Within GGA-PBE, a (112̄0) slab of hexagonal titanium molybdenum nitride (TiMoN₂) [P6̄m2] (8.6 Å thick film) is found to have a WF of 4.05 eV.
Within GGA-PBE, arsenic on the silicon site (5-fold site) in tetragonal calcium iridium silicide (CaIrSi₃) [I4mm] (1 out of 15) is found to have a near-Fermi-level density of states (DOS, window half-width ≈ 0.4 eV) of 0.346 states/eV per atom.
monoclinic ordered Sb₂Se₁.₅Te₁.₅ [Pm] was studied in MACE-MPA-0+D3(BJ) (machine-learned potential), where its cell volume per atom equals 28.8 Å³/atom.
Within GGA-PBEsol, neutral antisite nickel on the aluminum sublattice (next to 2 Co and 6 Ni) in trigonal CoNi₂Al₃ intermetallic [P3̄m1] (periodic cell with 36 atoms) is found to have a near-Fermi-level density of states (DOS, window half-width ≈ 0.4 eV) of 0.632 states/eV per atom, an electron spin polarization in an energy window around EF of -4.98 %, a total spin moment ms of the cell of 1.824 μB and a max. atomic spin moment ms of 0.312 μB.